{"compound": "PtRhY", "space_group": "#74", "system": "in the unit cell of LaRhPt", "method": "GGA-PBEsol", "electron-phonon coupling parameter": 0.623, "electronic mean free path ℓ at room temperature [nm]": 2.912}
{"compound": "GeV7", "space_group": "#200", "method": "r²SCAN", "electron-phonon coupling parameter": 0.657, "electronic mean free path ℓ at room temperature [nm]": 1.712}
{"compound": "Ca2Si3", "space_group": "Immm", "method": "r²SCAN", "electron-phonon coupling parameter": 0.791, "electronic mean free path ℓ at room temperature [nm]": 4.499}
{"compound": "NiPtRuTa", "space_group": "#47", "method": "r²SCAN", "electron-phonon coupling parameter": 0.301, "electronic mean free path ℓ at room temperature [nm]": 7.104}
{"compound": "elemental silver (Ag)", "space_group": "#225", "system": "+1.5% (110) biaxial strain, out-of-plane dimension fixed", "method": "GGA-PBEsol", "electron-phonon coupling parameter": 0.138, "electronic mean free path ℓ at room temperature [nm]": 47.49, "expt.": "unstrained Ag (Fm-3m): electron–phonon coupling constant 0.11 (tunnelling)"}
{"compound": "Pt2Y2Zn", "space_group": "#71", "method": "r²SCAN", "electron-phonon coupling parameter": 0.410, "electronic mean free path ℓ at room temperature [nm]": 5.856}
{"compound": "C3V4", "space_group": "#12", "method": "r²SCAN", "electron-phonon coupling parameter": 0.399, "electronic mean free path ℓ at room temperature [nm]": 4.804}
{"compound": "C15 Co2Zr", "space_group": "#227", "method": "GGA-PBEsol", "electron-phonon coupling parameter": 0.515, "electronic mean free path ℓ at room temperature [nm]": 2.227}
{"compound": "MgNZr3", "space_group": "#221", "method": "r²SCAN", "electron-phonon coupling parameter": 0.381, "electronic mean free path ℓ at room temperature [nm]": 5.116}
{"compound": "Mo4NbTa", "space_group": "#35", "method": "r²SCAN", "electron-phonon coupling parameter": 0.295, "electronic mean free path ℓ at room temperature [nm]": 15.16}
{"compound": "NbW", "space_group": "#221", "method": "r²SCAN", "electron-phonon coupling parameter": 0.276, "electronic mean free path ℓ at room temperature [nm]": 15.71}
{"compound": "C2HfN2Zr3", "space_group": "#47", "method": "r²SCAN", "electron-phonon coupling parameter": 0.480, "electronic mean free path ℓ at room temperature [nm]": 8.801}